DFT results

MoReS2Te2 (Imm2), point defect Br(Te) (next to 1 Mo and 2 Re), 1-in-8 replacement | DFT (r2SCAN) | density of states within about 0.4 eV of the Fermi level 0.312 states/eV per atom
ordered Hf0.5Zr0.5O2 (001) surface (P21/c), 5.3 Å thick | DFT (PBE) (remark: doubtful: it includes the strain energy of another functional's geometry) | surface energy 1.33 J/m²